First-principles data

GaNSc2V [#123] by DFT-r2SCAN → calculated band gap 0.00 eV